- anatase TiO2 in I41/amd, vanadium (V, which isn't a vacancy) on Ti's site, net spin 1 μB at charge 0 and 2 μB at charge -1: HISS + one-dimensional multiphonon theory with HSE06 coupling (remark: the carrier changes its orbital on the way; the host also self-traps holes; from an extrapolated curve; other routes probably dominate; depends on where the coupling is taken; such values missed their lab check badly, and real capture can be far faster) hole capture cross section by direct multiphonon emission at room temperature for the defect in charge state -1 3.9e-22 cm²
- interstitial H atom near the interface of a GeO$_2$ layer on Ge(111), 6.2 Å on the Ge side of interface 1, coordinated by 2 Ge at charge +1 and by 1 Ge at charge -1: HISS (remark: one site in one model; a metastable level in HSE06; the same calculation in HSE06 missed its lab check) defect level (+1/0) above E$_V$ of germanium 0.70 eV, defect level (0/-1) above E$_V$ of germanium 0.36 eV
- rutile SnO$_2$ in P4$_2$/mnm, substitutional mercury on the tin site, spin-polarized, total moment 1 μB at charge state +1 and 2 μB at charge state 0: HISS + one-dimensional multiphonon theory with HSE06 coupling (remark: other routes probably dominate; such values missed their lab check badly, and real capture can be far faster) electron capture cross-section σ$_n$ at room temperature via direct multiphonon emission, defect charge q = +1 before capture 1.7e-21 cm², hole capture cross section by direct multiphonon emission at room temperature for the defect in charge state 0 4e-18 cm²
- hydroxylated monoclinic HfO2(001), with 7.6 bridging OH per nm², reaction O-Zr(NMe2)3* + H2O → O-Zr(NMe2)2(OH)* + HNMe2 (co-reactant's ligand exchange; following O-H* + Zr(NMe2)4 → O-Zr(NMe2)3* + HNMe2; the grafted Zr is bonded to two O and one OH of the surface), 1.06 nm² cell: r2SCAN+rVV10 calculated pre-reaction bandgap of the thin slab with surface states included 3.08 eV, calculated gap between the highest occupied and lowest unoccupied levels of the thin slab at the transition state (surface states included) 3.47 eV, calculated final-state band gap E$_g$ of the thin slab (with surface states, without any gas-phase product) 3.68 eV
- a-InZnO (In:Zn = 2:1), In atom (bonded to 6 O; 4.00 Å from the defect) at interstitial H (charge +1; as a hydroxyl; nearest metals Zn at 2.4 Å, In at 2.5 Å, In at 2.6 Å, In at 2.7 Å and Zn at 2.8 Å): r2SCAN (remark: such values missed their lab check, which had only other elements; a learned potential made the glass) ¹¹⁵In NMR quadrupolar coupling parameter C_Q 141 MHz, EFG asymmetry parameter η 0.54
- the reaction MoI4* → MoI3* + I* on Mo(110) precovered with 23.2 B per nm², 1.12 nm² cell: optB88-vdW//rev-vdW-DF2 (remark: the same calculation in rev-vdW-DF2 missed its lab check on clean surfaces' barriers; the saddle is mainly another motion than the bond's breaking) reaction barrier measured from the adsorbed reactant 0.08 eV, transition-state energy relative to the gas-phase reactant -3.91 eV
- (2×2)-O/Ru(0001), 0.25 ML in hcp hollow sites, band of the antisymmetric N-C stretch of CH3 bonded to N (the higher in wavenumber of 2 such; 2 modes per cell) at the reacting site after the step Ti(NMe2)4 → Ti(NMe2)3* + NMe2*, simulation cell of 1.0 nm²: r2SCAN+rVV10 (remark: the product may have lower forms) mean bond distance of the stretching bonds 1.446 angstrom, longitudinal Cartesian force constant between the bonded atoms 19.7 eV/Å²
- bare bixbyite Y2O3(111), reaction Y* + GaCl3(g) → [1 Ga in Y's place]* + YCl3(g) at a top Y atom (originally bonded to 5 O), 1.94 nm² cell: HSE06-D3(BJ)//r2SCAN+rVV10 (remark: not checked against measurements) energy of reaction for the conversion 1.84 eV
- amorphous phase of In-Ga-Zn-O with 5:1:6 cation stoichiometry, O atom (bonded to 2 In and 3 Zn; to 2 In and 2 Zn without the defect; 3.99 Å from the defect) at an O vacancy (charge 0; the missing O was bonded to 1 In, 1 Ga and 2 Zn; nearest metals Ga at 1.4 Å, Zn at 1.6 Å, Zn at 1.7 Å, In at 2.7 Å and Zn at 3.3 Å): r2SCAN (remark: such values missed their lab check; a learned potential made the glass) nuclear quadrupole coupling constant C_Q of ¹⁷O -3.64 MHz, EFG asymmetry parameter η 0.34
- hydrogenated a-SiC containing 42 atom % H (Si$_{40}$C$_{44}$H$_{60}$ supercell), reaction Si-CH3 + CH3OH → Si-OCH3 + CH4 of one molecule with one Si-CH3 bond, d(Si–C) = 1.89 Å, bond selected for a low-lying product, attacked Si 4-fold coordinated by C, leaving C bonded to 3 H and 1 Si, angles 104°, 109°, 122° to the bond: r2SCAN on r2SCAN+rVV10 geometries (remark: not checked against measurements; the glass is a bond-switching model) pre-reactive complex energy relative to the separated reactants (free molecule and empty glass) 0.11 eV
- 4H-SiC, substitutional magnesium on the silicon site adjacent to substitutional vanadium on the silicon site, 4H polytype, charge -1, Cs symmetry, local vibrational mode: the 2nd highest of 5, mostly of atoms other than the defect's Mg, in a phonon gap: RPBE at r2SCAN's lattice (remark: its lab check passed, but had no case like this; the structure may be metastable in r2SCAN) mode frequency (harmonic) 704 cm^-1
- AlH(CH$_3$) adsorbate on Al-terminated Al$_3$Ta(110) bearing 17.2 F atoms nm⁻², A = 1.4 nm²: rev-vdW-DF2 (remark: the surface itself rearranges; the layer rearranges into a lower form than its reference; an adsorbed state may be short-lived; the layer has a lower arrangement that the search missed; may include a further rebuilding of the surface; the layer is metastable) net atoms-in-molecules (AIM) charge of the adsorbate 0.44 e, change in work function due to adsorption -0.42 eV, maximum harmonic vibrational wavenumber of the adsorbate 3047 cm^-1
- bare MgO(100), ordered monolayer of the thiol C10H5F17S (R-SH → RS* + H*, R = 1H,1H,2H,2H-perfluorodecyl, H* on a surface anion), 2.84 molecules per nm², 1 per cell: rev-vdW-DF2 (remark: this kind of calculation missed its lab check; such tilts were far too large; protons moved, so the layer isn't quite the equation's product) tail-group tilt (from surface normal) 44 degrees
- SiCl$_4$* on Si-terminated tetragonal WSi$_2$(112) with Cl* preadsorbed at 8.0 nm⁻², A = 1.24 nm²: rev-vdW-DF2 (remark: the surface itself rearranges; the layer has a lower arrangement that the search missed; may include a further rebuilding of the surface) net atoms-in-molecules (AIM) charge of the adsorbate 0.00 e, change in work function due to adsorption 0.00 eV, maximum harmonic vibrational wavenumber of the adsorbate 593 cm^-1
- loss of H⁺ from [Au(C$_3$H$_4$N$_2$)(H$_2$O)]⁺ to give [Au(C$_3$H$_4$N$_2$)(OH)] in water, ligand, in any protonation state: pyrazole: PBE0-D3(BJ)/SMD//B3LYP-D4 with no outer waters and a literature proton hydration energy (remark: the same calculation in ωB97M-V/SMD missed its lab check; the method's mean absolute error on like measurements is 4.1 log units) acid ionization constant (pK_a) at 25 °C 4.2
- Rh growth on Rh(100) by thermal ALD with alternating pulses of Rh(Cp)(COD) and O$_2$, doses: 10 Pa for 2 s then 100 Pa for 10 s, with 5 s purges, cod: 1,5-cyclooctadiene: a mean-field microkinetic model on RPBE//rev-vdW-DF2 (worse than guessing on published processes) (remark: this model missed its lab check; the model has no sink for the precursor's carbon, so any that stays limits growth; saturation is unsure, as dense layers rebuild the surface; no growth of Rh, with solid RhO2 favoured; that may be false, as this functional puts deposition too far uphill) net Rh loading per cycle at T = 100 °C 0.00 atoms/nm²
- solid Lu(C13H28N3)3 (C13H28N3 has SMILES CC(C)N=C([N-]C(C)C)N(C(C)C)C(C)C), hypothetical molecular crystal isostructural with its cerium counterpart, space group P21/c, 4 formula units per primitive cell: rev-vdW-DF2 ρ$_{calc}$ 1.269 g cm⁻³, lattice constant along the unique axis 19.649 angstrom
- α-cristobalite SiO$_2$(101) at a hydroxyl coverage of 4.9 nm⁻² (one OH per silanol Si), reaction O-AlMe2* + H2 → O-AlHMe* + CH4 (co-reactant's ligand exchange; following O-H* + AlMe3 → O-AlMe2* + CH4; the grafted Al is bonded to one O and one OH of the surface), simulation cell of area 1.63 nm²: HSE06-D3(BJ)//r2SCAN+rVV10 with a ωB97M-V cluster correction (remark: not checked against measurements; includes a rearrangement after desorption) desorption energy of the gas-phase product -0.49 eV
- the reaction Al(Me-amd)(C2H5)2* → Al(Me-amd)(C2H5)* + C2H5* on Al/Cu-terminated θ-CuAl2(101), Me-amd: N,N'-dimethylacetamidinate: r2SCAN+rVV10//rev-vdW-DF2 (remark: this method puts whole depositions too far uphill) energy change of the surface reaction, each species adsorbed on its own -0.44 eV
- hydrolysis of the Ge-Ge bond in Ge(GeH$_3$)(OH)$_2$-GeH$_3$ (a cluster model of germanium) in aqueous solution, direct pathway with no adduct intermediate, in pure water, 2 extra water molecules treated explicitly: ωB97M-V/C-PCM//B3LYP-D4 (remark: this method missed its lab check) G$_{rel}$ of the reactant complex (RC) at 25 °C, with the infinitely separated reactants set to zero 16.8 kJ mol⁻¹, first-step activation free energy measured from the separated reactants (Ge–O formation with Ge–Ge scission and H transfer, 25 °C) 149.4 kJ mol⁻¹, G(intermediate) − G(separated reactants) at 25 °C (bond broken, new group on the center) 141.3 kJ mol⁻¹, G$_{rel}$ of the product complex (25 °C, reference: infinitely separated reactants) 12.6 kJ mol⁻¹
- bare β-Si3N4(0001), band of the antisymmetric C-H stretch of CH3 bonded to N (the highest in wavenumber of 3 such; one mode per cell) at the reacting site after the step SiMe3(NMe2) → SiMe3* + NMe2*, 1.5 nm² cell: PBEsol (remark: the product may have lower forms) mean bond distance of the stretching bonds 1.098 angstrom
- aqueous-phase rupture of the Si–O linkage by the OH⁻ ion in titanium silicate modeled as the cluster Si(OH)$_3$-OTi(OH)$_3$, plus 3 explicit H2O, etchant conc. 1 M, proceeding associatively: PBE0-D3(BJ)/SMD//B3LYP-D4 (remark: this method missed its lab check; the change with temperature is unreliable; the metal has fewer neighbors than in many solids, so may react far more easily than its film; the metal may hold too few waters; forms with a further bridge, which can be much lower, were left out) log10 of the reaction rate per bond in 1/s from the Eyring equation at 80 °C with 1 M etchant 2.4
- polar Pca2₁ Hf$_{0.5}$Zr$_{0.5}$O$_2$ containing Ba on 3.12% of cation sites together with compensating O-site vacancies on 1.56% of O sites, (001) film, +3% biaxial strain, one Zr$_{16}$Hf$_{15}$BaO$_{63}$ SQS, lowest-barrier unconstrained switching path found, 32 f.u.: PBEsol (remark: not checked against measurements) ferroelectric switching barrier 34.5 meV per formula unit
- Si–N bond cleavage in Si(NH$_2$)$_3$-NHBH$_2$ (a cluster model of SiBN) by HF$_2$⁻ in aqueous solution, plus 3 explicit H2O, etchant conc. 1 M, proceeding associatively: PBE0-D3(BJ)/SMD//B3LYP-D4 (remark: this method missed its lab check; the change with temperature is unreliable; probably overstates the barrier, as another protonated group would leave first; ωB97M-V's Si-N barriers are far below those from measured etch rates) log10 of the reaction rate per bond in 1/s from the Eyring equation at 80 °C with 1 M etchant 1.6
- diamond cubic Si in Fd-3m, Pt on Si's site next to interstitial C, net spin 0 μB at charge 0 and 1 μB at charge -1, in a metastable form at charge -1: DD-r2SCAN (remark: the same atoms are lower as another defect; the spin is unsure) trap level E$_t$ − E$_v$ (0/-) 0.70 eV, trap depth E$_c$ − E$_t$ (0/-) 0.45 eV
- Zn at the Mo(110)/TiN(001) coincidence interface, solute coverage 1 atom per 0.84 nm², 12:10 coincidence cell, 26.2° rotation, TiN strained -1.9% and -4.1%: PBEsol (remark: the same calculation in r2SCAN missed its lab check; an idealized interface, with no sites tried inside the TiN; the fracture surfaces are metastable) ΔW$_{sep}$ per solute atom (Rice-Wang), solute on the Mo fracture surface, negative for embrittlement -1.57 eV
- (001) surface of monoclinic ZrO$_2$, bare and reconstructed, recoil ejection of O from the surface, 1.07 nm² slab at 0 K, outermost O with 2 bonds to substrate Zr, launched at 10.22 eV along the outward normal, single run: r2SCAN molecular dynamics magnetisation integrated within the O's atomic spheres at t = 67.15 fs 1.36 μ_B, magnetisation integrated within the O's atomic spheres at t = 84.96 fs 1.37 μ_B
- cubic diamond (C), silicon-vacancy pair (Si$_{C}$–v$_{C}$), charge 0, spin 1, about D3d symmetry, nucleus: C with 3 C at 1.52 to 1.54 Å and 1 Si at 1.99 Å, with the most spin, mean of 6 alike: HSE06 smallest-magnitude principal value of the ¹³C hyperfine tensor 26.7 MHz, intermediate-magnitude principal value of the ¹³C hyperfine tensor 26.8 MHz, largest-magnitude principal component of the carbon-13 HFC tensor 63.5 MHz, core contribution to A$_{iso}$(¹³C) -13.8 MHz
- the gas-phase ligand exchange TiH2F2 + BH3 → TiH3F + BH2F: ωB97X-D3(BJ) bond length r(Ti–F) (reactant 1, reacting bond) 1.74 angstrom, MBO of the reacting Ti–F bond in reactant 1 0.98, Hirshfeld atomic charge on titanium in reactant 1 0.68 e, length of the boron–hydrogen bond that reacts in the second reactant 1.20 angstrom, Mayer bond index for the B-H bond that reacts in the second reactant 0.98, Hirshfeld atomic charge q(B) in the second reactant 0.18 e
- monoclinic Ga$_2$O$_3$, substitutional bromine on the oxygen site, on O bonded to 3 Ga at 1.91 Å on average, magnetization 1 μB per cell at charge +2 and 0 μB per cell at charge +1: HSE06 (remark: one charge is never the lowest (negative U); the host also self-traps holes; such energies were too low in their lab check) Franck-Condon photoionization energy for hole release from charge +2 1.62 eV
- clean (110) surface of rutile-phase GeO$_2$ following HF adsorption to a coverage of 2.8 molecules/nm², cell area 1.07 nm²: r2SCAN+rVV10 (remark: sensitive to the slab's thickness) E$_v$ of the slab's upper half relative to E$_{vac}$ -8.25 eV, CBM of the slab's upper half vs. vacuum -5.01 eV
- CaF$_2$(111) slab, reaction Ca* + F* + C2H6(g) → Ca(C2H5)* + HF(g) at a top Ca atom (originally bonded to 7 F), cell area 1.52 nm²: ωB97M-V//r2SCAN+rVV10 (remark: not checked against measurements) ΔE of ligand uptake 3.29 eV